DFT results

missing As atom with added F near the Al$_{2}$O$_{3}$-on-As-terminated-In$_{0.5}$Ga$_{0.5}$As(001) interface, top interface Al$_{2}$O$_{3}$/In$_{0.5}$Ga$_{0.5}$As(001) with As termination, no. 1, 1.1 Å on the In$_{0.5}$Ga$_{0.5}$As side by DFT (r2SCAN) (remark: one site in one model; a metastable level in HSE06; the same calculation in HSE06 missed its lab check) => defect transition level (+1/0) above E$_{V}$ of In$_{0.5}$Ga$_{0.5}$As 0.12 eV